At the r2SCAN meta-GGA level, a Zn atom (with a share of the trapped electrons; neighbours O at 1.92, 1.96 and 2.01 Å; nearest metal In at 2.63 Å; 2.15 Å from the defect) at an O vacancy holding one H (charge -1; as H on metal; the missing O was bonded to 2 In and 1 Zn; nearest metals In at 1.9 Å, Zn at 2.2 Å, In at 2.2 Å, Ga at 3.3 Å and Ga at 3.6 Å) in amorphous form of InGaZnO₄ (remark: not checked against measurements; a learned potential made the glass; it may ionize in a larger cell; metals trap two of the electrons, and in HSE06 such forms are almost never as stable as charge +1; includes a lasting rearrangement of the glass; without the cell's charged background, about 0.2 eV higher per unit of positive charge; with the core hole its sign may differ) shows a Zn 1s XPS binding energy shift (initial-state approximation) referenced to the mean of all Zn sites in the defect-free film of 0.09 eV and a Zn 1s binding energy shift in the initial-state approximation, relative to the same atom without the defect of 0.51 eV.